Computed values

| formula | symmetry | lab value | method | ΔH<sub>f</sub> [eV/atom] |
|---|---|---|---|---|
| schiavinatoite (NbBO<sub>4</sub>) | - | - | r²SCAN+U | -2.90 |
| dipotassium tetrabromozincate (K<sub>2</sub>ZnBr<sub>4</sub>) | #4 | - | r²SCAN+rVV10 | -1.60 |
| caesium hydride (CsH) | #194 | CsH (Fm-3m): formation enthalpy -56.5 kJ/mol, or -0.293 eV/atom (298 K) | r2SCAN | -0.22 |
| 3C-SrIrO<sub>3</sub> | - | - | PBE | -1.58 |